{"compound": "Rb2Nb40Sb11Te4I2", "space_group": "Imm2", "method": "DFT (PBEsol)", "atomic volume [Å^3/atom]": 21}
{"compound": "Zr24N31", "space_group": "Pm", "system": "interstitial H", "method": "r2SCAN meta-GGA", "single-atom hydrogen binding energy in the host [eV]": 0.61, "ΔV on adding one H atom [Å3]": 3.1, "change in total magnetic moment of the cell on adding one H atom [μ_B]": 0.00}
{"compound": "Zn2TeS", "space_group": "R3m", "method": "HSE06 hybrid DFT", "calculated smallest valence-to-conduction band separation at the same k-point [eV]": 1.28, "calculated band gap including spin-orbit coupling [eV]": 0.98, "lab value": "ZnS0.5Te0.5 (alloy): band gap 2.36 eV"}
{"compound": "HfTaWC3", "space_group": "P63mc", "method": "r2SCAN meta-GGA", "mass density [g cm⁻³]": 14.34, "cohesive energy (E_coh) [eV atom⁻¹]": 8.10, "Fermi-level density of states [per eV per atom]": 0.345}
{"compound": "Ba2AlSbS5", "space_group": "Pnma", "method": "r2SCAN meta-GGA", "r2SCAN high-frequency relative permittivity": 5.26}
{"compound": "Sr32Se31", "space_group": "Pm-3m", "method": "r2SCAN meta-GGA", "total magnetic moment per atom [μB per atom]": 0.0}
{"compound": "molybdenum(IV) selenide(0001)", "space_group": "P-6m2", "system": "against: water", "method": "r2SCAN+rVV10", "IE (semilocal DFT) [eV]": 5.34, "semi-local DFT electron affinity (EA) [eV]": 4.12}
{"compound": "Zr9Pd8N6(0001)", "space_group": "R32", "system": "slab: large", "method": "learned potential, on a structure that it relaxed and DFT didn't", "H adsorption energy from a machine-learned potential (geometry optimized with that potential, not DFT) [eV]": -0.17, "OH adsorption energy from a machine learning potential (structure relaxed with that potential, not DFT) [eV]": 0.85, "MLIP-predicted ΔE_H* − ΔE_OH* on a structure relaxed with the MLIP only [eV]": -1.02}
{"compound": "La2NiC", "space_group": "Cmcm", "system": "(010) surface", "method": "PET-MAD", "E_ads(CH4, molecular) (MLIP energies and geometries) [eV]": -0.18}
{"compound": "NaTa3N4", "space_group": "P63/mmc", "method": "r2SCAN meta-GGA", "remark": "the magnetic order is undecided", "site magnetic moment (max.) [μ_B]": 0.15, "μ_0M_s [T]": 0.00, "magnitude of the spin polarization at the Fermi level [%]": 0.00, "energy by which FM order is favored over the best competing order [meV per magnetic atom]": -2.1}
{"compound": "BaSrRh4As4", "space_group": "Cmmm", "method": "r2SCAN meta-GGA", "atomic volume [Å^3/atom]": 21}
{"compound": "LuScPd", "space_group": "I41/amd", "method": "BEEF-vdW", "atomic volume [Å^3/atom]": 22}
{"compound": "TiMoN2", "space_group": "P63/mmc", "method": "r2SCAN meta-GGA", "atomic volume [Å^3/atom]": 10}
{"compound": "Mn3FeCo4Sb2", "space_group": "I4/mmm", "method": "r2SCAN meta-GGA", "remark": "the magnetic order is undecided", "site magnetic moment (max.) [μ_B]": 3.75, "μ_0M_s [T]": 1.55, "magnitude of the spin polarization at the Fermi level [%]": 12, "energy by which FM order is favored over the best competing order [meV per magnetic atom]": 2}
{"compound": "Li3Mg2TaO6", "space_group": "Fddd", "method": "r2SCAN meta-GGA", "formation energy per atom [eV atom⁻¹]": -2.8}
{"compound": "SbAs3", "space_group": "Cm", "method": "r2SCAN+rVV10", "total magnetic moment per atom [μB per atom]": 0.0}